Computed values

HSE06 gives LuLaSe3 (space group Pnma) a lowest optical phonon at the zone centre (negative if imaginary) of 22.69 cm⁻¹.
mBEEF gives Al2GaScN4 (space group Cmmm) (-1% equibiaxial strain in (100)) a calculated smallest direct gap of 2.833 eV.